Computed values

At the r2SCAN+rVV10//rev-vdW-DF2 level, N(CH<sub>3</sub>)<sub>2</sub>-precovered (3.4 nm⁻²) Al/Sc-terminated Al<sub>3</sub>Sc(111) with AlH<sub>3</sub>(N(CH<sub>3</sub>)<sub>3</sub>) adsorbed (in-plane cell area 1.16 nm²) (remark: the same calculation in rev-vdW-DF2 missed its lab check on clean surfaces; the layer rearranges into a higher form than its reference, and a lower one may exist; an adsorbed state may be short-lived) shows an E<sub>ad</sub> (negative = bound) of -0.60 eV.

At the optB88-vdW//rev-vdW-DF2 level, adsorbed CH<sub>3</sub>CH<sub>2</sub>OH on Ir(111) (cyclopentadienyl precoverage 1.9 nm⁻²) (in-plane cell area 1.61 nm²) (remark: the same calculation in rev-vdW-DF2 missed its lab check on clean surfaces; the layer has a lower arrangement that the search missed) shows an E<sub>ad</sub> (negative = bound) of -0.75 eV.

According to HSE06-D3//r2SCAN+rVV10, atomic N on the hydroxylated monoclinic ZrO<sub>2</sub>(001) surface carrying 7.5 bridging OH groups per nm² (adsorbate loading of 0.93 per nm²) (remark: not checked against measurements; a bond of the surface opens) has an energy of adsorption, negative when adsorption is favorable of -1.72 eV and an E<sub>ads</sub> (vs. ½ N<sub>2</sub>) of 3.19 eV.

At the rev-vdW-DF2//r2SCAN+rVV10 level, CoCp2 adsorbed on bare bixbyite In2O3(111) (intact molecule, surface coverage 0.56 nm^-2) (remark: not checked against measurements; a self-trapped state could be lower; the gap nearly closes, so it's sensitive to the cell and method) shows an energy of adsorption, negative when adsorption is favorable of -1.86 eV.

According to RPBE//rev-vdW-DF2, MoH2Cp2 adsorbed on Mo(111) (remark: the same calculation in rev-vdW-DF2 missed its lab check; an adsorbate's ring lies on the surface, and has nearly left its metal; some starts fell apart, so it may be short-lived) has an E<sub>ad</sub> (negative = bound) of -2.78 eV and a ΔE<sub>f</sub> (vs. Mo(s), CH<sub>4</sub>(g), H<sub>2</sub>(g)) of 10.34 eV.

According to optB88-vdW//rev-vdW-DF2, Ru(cymene)(chd) adsorbed on Ru(0001) precovered with 5.7 CO per nm² (1.59 nm² cell, chd: 1,3-cyclohexadiene, cymene: p-cymene) (remark: the same calculation in rev-vdW-DF2 missed its lab check on clean surfaces) has an E<sub>ad</sub> (negative = bound) of -2.06 eV and a ΔE<sub>ads</sub> relative to the clean surface (positive = weaker adsorption) of -0.30 eV.

According to RPBE//rev-vdW-DF2, Cl_ad on the Si-terminated Mo<sub>3</sub>Si(110) slab already carrying 14.8 N adatoms per nm² (in-plane cell area 1.35 nm²) (remark: the same calculation in rev-vdW-DF2 missed its lab check on clean surfaces; the surface itself rearranges; the layer rearranges into a lower form than its reference; the layer has a lower arrangement that the search missed; may include a further rebuilding of the surface) has an E<sub>ad</sub> (negative = bound) of -3.47 eV.

At the RPBE-D3//r2SCAN+rVV10 level, F2 adsorbed on GaN(0001), with NH2 on three in four of the top Ga atoms and NH3 on the rest (coverage 0.95 per nm², intact) (remark: not checked against measurements; the slab has an unscreened polarization field; at best metastable, as a reacted form is lower in r2SCAN+rVV10) shows an energy of adsorption, negative when adsorption is favorable of -0.13 eV.